r2SCAN run on laurionite-type Pb(OH)Br finished: phonon cut-off frequency ν_max = 3739 cm-1, highest longitudinal-optic mode frequency at the Brillouin zone centre = 3739 cm-1, average phonon frequency ⟨ω⟩ = 522 cm-1, θD (from mean phonon frequency) = 1001 K, max. phononic bandgap width = 3041 cm-1, ZPE = 97.1 meV/atom
r2SCAN+U run on Zn2Mo3O8 [P63mc] finished: phonon cut-off frequency ν_max = 848 cm-1, average phonon frequency ⟨ω⟩ = 388 cm-1, θD (from mean phonon frequency) = 744 K, max. phononic bandgap width = 75 cm-1, ZPE = 72.1 meV/atom, specific heat capacity at constant volume cV (T = 298 K) = 0.438 kJ/(kg K)